thermal ALD of CoAl on Al/Co-terminated CoAl(110) with the dosing sequence Co(tmeda)Cl$_{2}$ → Al(CH$_{3}$)$_{2}$Cl → H$_{2}$, doses: 10 Pa for 2 s then 100 Pa for 10 s then 100 Pa for 10 s, with 5 s purges, tmeda: tetramethylethylenediamine
functional: a mean-field microkinetic model on r2SCAN+rVV10//rev-vdW-DF2 (worse than guessing on published processes)
remark: this model missed its lab check; the model has no sink for the precursor's carbon, so any that stays limits growth; the slab's lower magnetic state isn't used; no growth of CoAl, with solid AlN favoured; that may be false, as this functional puts deposition too far uphill; not yet steady
net Al GPC at 200 °C: 0.00 atoms/nm²
net Co GPC at 200 °C: 0.00 atoms/nm²

thermal atomic layer deposition of RuAl on Al-terminated RuAl(100) using RuH$_{2}$(PF$_{3}$)$_{4}$ followed by Al(CH$_{3}$CH(CH$_{2}$)CH$_{3}$)3, doses: 10 Pa for 2 s then 100 Pa for 10 s, with 5 s purges
functional: a mean-field microkinetic model on optB88-vdW//rev-vdW-DF2 (worse than guessing on published processes)
remark: this model missed its lab check; growth from the precursor alone may be false; no growth of RuAl, with solid AlP favoured; that may be false, as this functional puts deposition too far uphill; the co-reactant alone keeps depositing its own metal
net Al GPC at 200 °C: 0.80 atoms/nm²
net Ru GPC at 200 °C: 0.0091 atoms/nm²

AB-type thermal ALD process for Ni$_{2}$Al$_{3}$ (A = Ni(acac)2, B = AlH(CH$_{3}$)$_{2}$) on Ni$_{2}$Al$_{3}$(10$\bar{1}$1) with Al termination, doses: 10 Pa for 2 s then 100 Pa for 10 s, with 5 s purges, acac: acetylacetonate
functional: a mean-field microkinetic model on rev-vdW-DF2 (worse than guessing on published processes)
remark: this model missed its lab check; the precursor already loosens a ligand as it lands; the model has no sink for the precursor's carbon, so any that stays limits growth; the cycles deposit an excess of the co-reactant's metal, with solid C favoured; the co-reactant alone keeps depositing its own metal; not yet steady
net Al GPC at 200 °C: 1100 atoms/nm²
net Ni GPC at 200 °C: 0.00 atoms/nm²
net Al GPC at 300 °C: 18000 atoms/nm²
net Ni GPC at 300 °C: 0.00 atoms/nm²
net Al GPC at 400 °C: 13000 atoms/nm²
net Ni GPC at 400 °C: 0.00 atoms/nm²

three-step thermal ALD cycle (Ni(iPr-amd)2 / Al(CH$_{3}$)$_{3}$ / H$_{2}$) depositing NiAl on Al-terminated NiAl(100), doses: 10 Pa for 2 s then 100 Pa for 10 s then 100 Pa for 10 s, with 5 s purges, iPr-amd: N,N'-diisopropylacetamidinate
functional: a mean-field microkinetic model on RPBE//rev-vdW-DF2 (worse than guessing on published processes)
remark: this model missed its lab check; the model has no sink for the precursor's carbon, so any that stays limits growth; the cycles deposit an excess of the co-reactant's metal, with solid C favoured; the co-reactant alone keeps depositing its own metal
net Al GPC at 400 °C: 6.6 atoms/nm²
net Ni GPC at 400 °C: 0.00 atoms/nm²

thermal ALD of CuAl2 on Al/Cu-terminated θ-CuAl2(101) from Cu(hfac)(cod), then AlCl3, then H2, doses: 10 Pa for 2 s then 100 Pa for 10 s then 100 Pa for 10 s, with 5 s purges, cod: 1,5-cyclooctadiene, hfac: hexafluoroacetylacetonate
functional: a mean-field microkinetic model on RPBE//rev-vdW-DF2 (worse than guessing on published processes)
remark: this model missed its lab check; the precursor already loosens a ligand as it lands; the model has no sink for the precursor's carbon, so any that stays limits growth; saturation is unsure, as dense layers rebuild the surface; no growth of CuAl2, with solid C favoured; that may be false, as this functional puts deposition too far uphill
net Al GPC at 100 °C: 0.020 atoms/nm²
net Cu GPC at 100 °C: 0.023 atoms/nm²

thermal ALD of ZrAl3 on Al-terminated D023-ZrAl3(110) from ZrCpCl3, then AlCl3, then H2, doses: 10 Pa for 2 s then 100 Pa for 10 s then 100 Pa for 10 s, with 5 s purges
functional: a mean-field microkinetic model on optB88-vdW//rev-vdW-DF2 (worse than guessing on published processes)
remark: this model missed its lab check; the model has no sink for the precursor's carbon, so any that stays limits growth; etching, with solid ZrC favoured; that may be false, as this functional puts deposition too far uphill; the amount may depend on the film's assumed reach
net Al GPC at 300 °C: -4.3 atoms/nm²
net Zr GPC at 300 °C: -1.4 atoms/nm²